We ran B3LYP on H4FeO2Cl2 in C2/m (remark: doubtful) and found that its calculated band gap is 3.25 eV.
We ran DFT-HSE06 on Ag2AlH5 in P4/mmm and found that its calculated band gap is 0.43 eV.
We ran HSE06+D3(BJ) on B3N2As in Fmm2 and found that its calculated band gap is 0.00 eV.
When Mg<sub>2</sub>Pb<sub>2</sub>SSe<sub>3</sub> in P4mm (at 1.5 GPa) is calculated with GLLB-SC, the calculated band gap is 1.85 eV.
When Ni<sub>2</sub>PtCo<sub>3</sub>W<sub>2</sub> in Pmm2 (+1.5% [001] uniaxial strain) is calculated with DFT-HSE06, the calculated band gap is 0.00 eV.
When NaKPH in P3m1 (+3% [11-20] uniaxial strain, lateral dimensions fixed) is calculated with DFT-PBEsol, the calculated band gap is 1.02 eV.
When C<sub>6</sub>H<sub>6</sub>IP in P2<sub>1</sub>/m is calculated with HISS, the calculated band gap is 3.87 eV.
We ran GAM on Ti2Ta3Si4 in P21/c and found that its calculated band gap is 0.00 eV.
We ran DFT-HSE06 on Ni<sub>2</sub>HfSi<sub>2</sub> in I4/mmm (+1% [110] uniaxial strain) and found that its calculated band gap is 0.00 eV.
Experimentally, unstrained AsSe (amorphous) has an optical gap of 2.0 eV (approximate). When AsSe in P2<sub>1</sub>/c (+2% [010] uniaxial strain, lateral dimensions fixed) is calculated with SCAN0, the calculated band gap is 2.66 eV.
When In<sub>2</sub>LaNaI<sub>6</sub> in R3 is calculated with DFT-HSE06, the calculated band gap is 3.42 eV.
When Nb4Co3Ni in Amm2 is calculated with DFT-HSE06, the calculated band gap is 0.00 eV.